First-principles data

With r2SCAN with HSE06 band edges, we obtain for Bi on Sr's site in SrBi6O4(PO4)4 (P-1) (in the growth that favours it most) a defect formation energy at the valence band maximum (q = +1) of -3.58 eV, a defect formation energy at the valence band maximum (q = 0) of 0.21 eV and a defect formation energy at the valence band maximum (q = -1) of 4.46 eV.

Calculations on the (010) surface of Ca2IrO4 (Cmmm, No. 65) (half a layer of IrO2 termination above O) with r2SCAN yield a γ_surf of 1.1 J m⁻².

Calculations on a S dopant on a F site (S_F) in burpalite (Na2CaZrSi2O7F2) (site 4e at 0.37 0.13 0.99, in the growth that favours it most) with r2SCAN with HSE06 band edges (remark: further charges may be stable) yield a formation energy with the Fermi level at midgap of 2.11 eV.

Calculations on the random-alloy phase of Pt0.75Sc2.25In (Pm-3m, No. 221) with r2SCAN (remark: The cell didn't keep the structure that is given, since its atoms moved up to 2.8 Å from their sites and it was strained by 13%, so its values are those of a distorted form) yield an enthalpy of mixing of -296.1 meV atom⁻¹, a regular-solution coefficient of the mixing energy of -2.106 eV per shared site, a net spin magnetization of 0.02 μB/atom, a ρ of 6.90 g/cm³ and a volume in excess of the Vegard's law prediction of 5.1 %.